Simulation summary

Ba2InPd2(2 0 -1) in C2/c, #15
functional: r2SCAN
surface energy σ: 0.6 J/m²

actinium oxyfluoride(0001) in R-3m, #166
functional: r2SCAN+D4
surface energy σ: 0.6 J/m²

NTlZr2(10-13) in P6_3/mmc, #194
functional: r2SCAN+rVV10
surface energy σ: 1.8 J/m²

AgAlS2 in P3m1, (10-10) surface
functional: r2SCAN+rVV10
remark: may be polar
surface energy σ: 0.7 J/m²

ruthenium diboride(1 1 0) in Pmmn, #59
functional: r2SCAN+rVV10
surface energy σ: 2.5 J/m²

LiNaPtSb(3 3 1) in F-43m, #216
functional: r2SCAN+rVV10
surface energy σ: 0.6 J/m²

GeLaPd(0 3 1) in Imm2, #44
functional: r2SCAN
surface energy σ: 0.9 J/m²

KZnSb in P63/mmc, (0001) surface, another cut
functional: PBE
remark: may be polar
surface energy σ: 0.6 J/m²

fcc lanthanum metal(1 1 1)
functional: PBE
surface energy σ: 0.7 J/m²

TiNH in F-43m, (331) surface
functional: r2SCAN+rVV10
remark: may be polar
surface energy σ: 1.1 J/m²

Ta2B in Cmcm, (010) surface
functional: r2SCAN
surface energy σ: 3.6 J/m²

CaRu2B2 in Fddd, (111) surface
functional: r2SCAN
surface energy σ: 1.5 J/m²

CaCuSi(0001) in P6_3/mmc, #194
functional: r2SCAN
surface energy σ: 1.3 J/m²

BSnTa3(0 1 0) in Cmcm, #63
functional: r2SCAN+rVV10
surface energy σ: 0.6 J/m²

Ruddlesden–Popper Cl2Cs2I2Sn(1 0 0)
functional: vdW-DF-cx
surface energy σ: 0.2 J/m²

Y4CuSe3 in I4/mmm, (001) surface
functional: r2SCAN+rVV10
surface energy σ: 0.9 J/m²

B2 GaIr(1 1 0)
functional: PBE
surface energy σ: 1.0 J/m²

B2 HfPt(1 1 0)
functional: PBE
surface energy σ: 1.4 J/m²

CaRh2Si2 in I4/mmm, (103) surface
functional: r2SCAN
surface energy σ: 1.4 J/m²

La3Y in Pm-3m, (221) surface
functional: PBE
surface energy σ: 0.8 J/m²

BLaRh3(1 0 0) in Pm-3m, #221
functional: r2SCAN+rVV10
surface energy σ: 2.2 J/m²

Mo6S8Zn(1 -1 0) in P1, #1
functional: r2SCAN
surface energy σ: 0.5 J/m²

AuIr3Ti2(0 0 1) in P4/nmm, #129
functional: r2SCAN
surface energy σ: 1.2 J/m²

CuGeP2(0 0 1) in I-42d, #122, different surface termination
functional: r2SCAN
surface energy σ: 0.9 J/m²

CuS in P63mc, (11-20) surface
functional: r2SCAN
surface energy σ: 0.6 J/m²

Ba2Nb4O7(0 0 1) in I4/mmm, #139
functional: r2SCAN+rVV10
surface energy σ: 0.8 J/m²

Al6As8BeZn(10-10) in P3m1, #156
functional: r2SCAN
surface energy σ: 0.7 J/m²

Ge2La2Mg(2 0 1) in P4/mbm, #127
functional: r2SCAN
surface energy σ: 1.0 J/m²

Al2Pt3Th(10-10) in P6/mmm, #191
functional: r2SCAN+rVV10
surface energy σ: 2.0 J/m²

L21 Au2HfIn(1 1 1), different surface termination
functional: PBE
surface energy σ: 0.9 J/m²

Ba2Pd2Zn(3 1 -1) in C2/c, #15
functional: r2SCAN
surface energy σ: 0.5 J/m²

Hg5In5Sb6Te4(0 0 1) in P-4m2, #115, different surface termination
functional: PBE
surface energy σ: 0.5 J/m²